tetragonal RhPdZnAl (space group P4mm) (+3% strain along [110], no Poisson relaxation) was studied in HSE06 hybrid DFT, where its calculated E_gap equals 0.0 eV. tetragonal Zn4HgO5 (space group I4/m) was studied in HSE06 hybrid DFT (remark: doubtful), where its calculated E_gap equals 0.8 eV. Within HSE06 hybrid DFT, rhombohedral Be3CdS2Se2 (space group R3m) is found to have a calculated E_gap of 2.1 eV. tetragonal NiRhAl2 (space group P4/mmm) was studied in BEEF-vdW, where its calculated E_gap equals 0.0 eV.